Formula  Symmetry  Functional  Result
AgMg2GaTe4  I-42m  DD-RSH-CAM with spin-orbit coupling  calculated energy by which the lowest direct gap exceeds the band gap with the DD-RSH-CAM functional 0.00 eV
CdZnS2  P-4m2  hybrid DFT (HSE06)  mean atomic volume 23 Å^3/atom
LaZnGe2  P21/m  DFT (r2SCAN)  volumetric mass density 6.72 g cm⁻³; ΔE vs. competing phases 26 meV/atom; D(EF) 0.31 per eV per atom
Li3B3As2O9  P21/c  r²SCANh  mean atomic volume 11 Å^3/atom